DFT results

- SnS-type Janus monolayer PbSnS2 having Sn–S atoms on the top face and Pb–S atoms on the bottom face, geometry optimization started from a polar phase: r²SCAN+rVV10 (remark: not checked against measurements) length of the shortest Pb–S bond at the 5-coordinated Pb site 2.64 angstrom, longest Pb–S bond length (5-fold coordinated Pb) 3.10 angstrom, length of the shortest Sn–S bond at the 5-coordinated Sn site 2.58 angstrom, longest Sn–S bond length (5-fold coordinated Sn) 3.23 angstrom